DFT results

SrMg$_2$Bi$_2$(11$\bar{2}$0) (P$\bar{3}$m1) (9.6 Å film) was studied in DFT-HSE06, where its ionisation energy equals 4.3 eV.

wurtzite CdTe(10$\bar{1}$0) (8.1 Å film) was studied in DFT-PBE, where its ionisation energy equals 5.3 eV. In experiments on CdTe (F-43m), the ionisation energy is 5.78 eV.